Calculated properties

optB88-vdW//rev-vdW-DF2 run on atomic O adsorbed on Sc/Si-terminated ScSi(010) (axes c < a < b) (remark: the same calculation in rev-vdW-DF2 missed its lab check; the program warned about an electronic state) finished: formation energy ΔE_f with respect to gaseous H2O and H2 = -1.75 eV